{"compound": "the reaction Mo(CH2CHCHCH2)* + O* → Mo* + CH2CHCH(CH2)O* on Mo(110)", "method": "rev-vdW-DF2", "remark": "this method missed its lab check; the path may rise further; a much lower path may exist; only an estimate, as no saddle converged", "activation energy Ea (reference: reactants adsorbed separately) [eV]": 2.96}